{"compound": "Ge₂Te", "space_group": "Cmcm", "system": "lattice parameters set to Si₂Te values", "method": "LDA", "calculated band-gap energy [eV]": 0.00}
{"compound": "Nb₃GaN", "space_group": "Cmcm", "system": "under biaxial strain of +0.8% in the (001) plane", "method": "HSE06", "calculated band-gap energy [eV]": 0.00}
{"compound": "MnAl₂TiO₆", "space_group": "R3", "system": "under biaxial strain of +0.5% in the (0001) plane", "method": "HSE06", "remark": "not the ground state", "calculated band-gap energy [eV]": 3.38}
{"compound": "C7H5IO2", "space_group": "P21", "system": "at 3 GPa", "method": "vdW-DF", "calculated band-gap energy [eV]": 1.85}